Calculated properties

[MACE-MPA-0 (machine-learned potential)] Li2LaInO4 in I-42m, No. 121: Hill-averaged shear modulus GH = 28.53 GPa, E_VRH = 76.90 GPa, C11 = 214.0 GPa, C12 = 59.56 GPa, C13 = 50.35 GPa, C33 = 86.00 GPa
[PET-OMat-S (machine-learned potential)] PdNiSn4 in P4/mmm: Hill-averaged shear modulus GH = 9.82 GPa, E_VRH = 28.23 GPa, C11 = 85.20 GPa, C12 = 74.61 GPa, C13 = 62.69 GPa, C33 = 96.77 GPa
[PET-MAD-S 1.6 (machine-learned potential)] In3PAs2 in Imm2: Hill-averaged shear modulus GH = 25.71 GPa, E_VRH = 67.29 GPa, VRH Poisson's ratio = 0.308, HV (empirical estimate) = 3.883 GPa, polycrystalline P-wave velocity = 4.189 km s⁻¹, polycrystalline shear wave velocity = 2.205 km s⁻¹
[PET-OMAD-S+D3(BJ) (machine-learned potential)] Cu3AuI4 in P-43m: Hill-averaged shear modulus GH = 10.39 GPa, E_VRH = 29.32 GPa, maximum phonon frequency at Γ (simulation cell) = 170.5 1/cm, energy relative to the composition-weighted average of CuI and AuI in their F-43m forms = 4.946 meV per atom, VRH Poisson's ratio = 0.411, polycrystalline P-wave velocity = 3.153 km s⁻¹
[SevenNet-0 (machine-learned potential)] Ga4AsBi3 in P-43m: Hill-averaged shear modulus GH = 12.81 GPa, E_VRH = 34.59 GPa, C11 = 52.11 GPa, C12 = 31.41 GPa, C44 = 14.78 GPa, VRH Poisson's ratio = 0.349
[PET-MAD-S 1.6 (machine-learned potential)] BaSr2Zn in I4/mmm: Hill-averaged shear modulus GH = 9.58 GPa, E_VRH = 23.33 GPa, maximum phonon frequency at Γ (simulation cell) = 108.2 1/cm, energy relative to the composition-weighted average of Sr3Zn and Ba3Zn in their P4/mmm forms = -3.752 meV per atom, VRH Poisson's ratio = 0.218, polycrystalline P-wave velocity = 2.724 km s⁻¹
[r2SCAN] SrBiSbSnO6 in R3, No. 146 (remark: doubtful: the cell is unstable against strain in DFT): Hill-averaged shear modulus GH = 19.76 GPa, E_VRH = 48.16 GPa, C11 = 97.35 GPa, C12 = 61.54 GPa, C13 = -1.55 GPa, C33 = 26.82 GPa
[PET-OMAD-S (machine-learned potential)] Zr6Ga2Al in P-62m, No. 189: Hill-averaged shear modulus GH = 32.84 GPa, E_VRH = 88.60 GPa, C11 = 143.6 GPa, C12 = 75.76 GPa, C13 = 85.31 GPa, C33 = 107.7 GPa
[rVV10] In2Ga2Se2STe in Cm, No. 8: Hill-averaged shear modulus GH = 14.89 GPa, E_VRH = 38.13 GPa, maximum phonon frequency at Γ (simulation cell) = 272.2 1/cm, energy relative to the composition-weighted average of In2Ga2Se3Te and In2Ga2S3Te in their Cm forms = 9.357 meV per atom, VRH Poisson's ratio = 0.281
[PBEsol] Cd2HgS2Te in Imm2, No. 44: Hill-averaged shear modulus GH = 14.65 GPa, E_VRH = 40.25 GPa, VRH Poisson's ratio = 0.374, polycrystalline P-wave velocity = 3.437 km s⁻¹, polycrystalline shear wave velocity = 1.544 km s⁻¹, θD^el = 171.2 K
[MACE-MPA-0 (machine-learned potential)] SrNiAuGa in R3m, No. 160: Hill-averaged shear modulus GH = 22.33 GPa, E_VRH = 58.52 GPa, C11 = 97.76 GPa, C12 = 46.14 GPa, C13 = 25.83 GPa, C33 = 78.81 GPa
[PET-OMAD-S (machine-learned potential)] WNbAs2P2 in Cm, No. 8: Hill-averaged shear modulus GH = 91.06 GPa, E_VRH = 227.5 GPa, VRH Poisson's ratio = 0.249, polycrystalline P-wave velocity = 5.702 km s⁻¹, polycrystalline shear wave velocity = 3.296 km s⁻¹, θD^el = 431.1 K